Computed values

compound, space group, case, functional, remark, result
Al2PAs, I-42d, "(110) surface, 3.9 Å film", r2SCAN meta-GGA, -, valence band maximum below the vacuum level 6.14 eV
N4NbTaTi2(100) surface, No. 139, t_film = 10.8 Å, r2SCAN meta-GGA, -, vacuum work function 2.89 eV
Ba7SrIr2S12, R32, -, DFT (PBEsol), -, 589 nm reflectivity 26.48 %; index of refraction at 589 nm 3.078; Im(ñ) at 589 nm 0.341; index of refraction at 193 nm 1.878; Im(ñ) at 193 nm 1.615
La2Ni3Si2(001) surface, No. 12, t_film = 17.8 Å, r2SCAN meta-GGA, -, mean nearest-neighbor separation 2.509 Å; vertical distance between the film's topmost and bottommost nuclei 16.52 Å; min. internuclear distance 2.235 Å
As5Ga4In(100) surface, No. 119, t_film = 6.1 Å, SevenNet-l3i5 (machine-learned potential), -, surface energy γ 0.54 J/m2
Cd3SSeTe(010) surface, No. 9, t_film = 11.3 Å, r2SCAN meta-GGA, -, valence band maximum below the vacuum level 5.82 eV
HfCrP, -, "(001) film, about 8 Å thick, with Zr for the outermost Hf", DFT-LDA, -, vacuum work function 4.04 eV
AgH2O5S, No. 2, "neutral vacant hydrogen site (VH) (site 1 of 2), calculated in a cell of 36 atoms", r2SCAN+D3(BJ)-ATM, -, total spin moment ms of the cell 1 Bohr magnetons; maximum site-projected spin moment 0.503 Bohr magnetons
CeAgPb, P63mc, -, HSE12s, -, theoretical bandgap energy 0.00 eV
RhTa8, -, "slab cut parallel to the (110) plane, roughly 14 angstroms thick", DFT (PBEsol), -, vacuum work function 4.87 eV
Heusler FeCo2Ge, Fm-3m, -, vdW-DF-cx, doubtful, spin polarization ratio near the Fermi energy -67.23 %
Cd4HgS4Se, No. 8, -, Stillinger-Weber (force field), -, V/N 25.5 Å^3/atom
Se3V2, No. 11, -, v2-sregTM, -, density of states within about 0.2 eV of the Fermi energy 0.658 states/eV per atom
Cu2MgY, No. 225, -, HSE06 hybrid DFT, -, compression modulus 67 GPa
Ge4S2SeTe, P21/m, "(010) surface, 5.9 Å film", HSE06 hybrid DFT, doubtful: it includes the strain energy of another functional's geometry, surface energy γ 0.23 J/m2
PPd4(110) surface, No. 88, t_film = 3.6 Å, r2SCAN+rVV10, -, surface energy γ 1.61 J/m2